DFT-HSE06 predicts that Rh₂GaB₂ in I4/mmm, No. 139 has a calculated bandgap energy of 0.00 eV. DFT-HSE06 gives Pb3CdSn2S6 in Amm2 a calculated bandgap energy of 0.46 eV. DFT-HSE06 gives IrSnTe in P2₁/c, No. 14 (on the lattice of IrSnSe) a calculated bandgap energy of 0.58 eV. N12 predicts that CdAc2O4 in I4/mmm (on the lattice of MgAc2O4) has a calculated bandgap energy of 0.00 eV. DD-r²SCANH+SOC gives PbMg3TeSSe2 in Cm a calculated bandgap energy of 2.74 eV. DFT-r2SCAN gives Sr₂Ge in Fm3̄m, No. 225 a calculated bandgap energy of 0.56 eV. r²SCAN+D3(BJ)-ATM predicts that RbClF₆ in R3̄m, No. 166 has a calculated bandgap energy of 3.60 eV. WC predicts that ZrAuGa₂ in P4/mmm, No. 123 (at 1.5 GPa) has a calculated bandgap energy of 0.00 eV. DFT-PBEsol gives CsCl-type LuPd a calculated bandgap energy of 0.00 eV. DFT-PBEsol gives BaZnGa in P4/nmm, No. 129 a calculated bandgap energy of 0.00 eV. DFT-PBEsol gives Ba4Ca2HfO8 in I4/mmm a calculated bandgap energy of 2.63 eV. DFT-HSE06 predicts that tetragonal double perovskite Sr₂CdWO₆ (at 6 GPa) has a calculated bandgap energy of 4.63 eV. DFT-HSE06 gives PbTi₂SnO₆ in Amm2, No. 38 (+3.6% biaxial strain in the (001) plane, other dimensions held) a calculated bandgap energy of 2.57 eV. SOGGA gives ordered Sn₀.₂₅Si₀.₂₅Ge₀.₅ in Fmm2, No. 42 a calculated bandgap energy of 0.00 eV. DFT-HSE06 gives HfNbCu₂Si₄ in P4mm, No. 99 a calculated bandgap energy of 0.00 eV. optB88-vdW gives Na₂Hf₃ZrN₆ in Cm, No. 8 a calculated bandgap energy of 1.95 eV. DD-RSH-CAM predicts that Zn₆S₂TeSe₃ in P1, No. 1 has a calculated bandgap energy of 2.95 eV. DFT-HSE06 predicts that Cs₂HgGeSe₄ in I4̄2m, No. 121 (-2.4% uniaxial strain along [110]) has a calculated bandgap energy of 2.55 eV. r²SCAN+rVV10 predicts that Ba2HfO4 in Pbam has a calculated bandgap energy of 3.39 eV. DFT-HSE06 gives TaVN2 in P31m (remark: doubtful) a calculated bandgap energy of 0.28 eV. DFT-HSE06 predicts that Ga7P3As3Sb in R3m (+1.2% uniaxial strain along [0001]) has a calculated bandgap energy of 0.51 eV. AM05 predicts that In₂NAs in P4̄m2, No. 115 (-2.4% biaxial strain in the (001) plane) has a calculated bandgap energy of 0.00 eV. vdW-DF2 gives Pd₃Ag in C2/m, No. 12 a calculated bandgap energy of 0.00 eV. r²SCAN+rVV10 gives Ti₂AuNi₃Al₂ in P4̄m2, No. 115 a calculated bandgap energy of 0.00 eV.